Calculations on O-deficient site (V_O) with added F close to the a-HfO2/a-InGaZn4O7 interface (5.4 Å deep in a-HfO2, measured from interface 1) with r2SCAN (remark: one site in one model; the defect moves or rebonds away from this site; a lower structure may be missing; not checked against measurements) yield a binding energy (positive if bound) relative to interstitial F 4.1 Å into the amorphous HfO2, Fermi level at the VBM of amorphous InGaZn4O7 of 0.12 eV.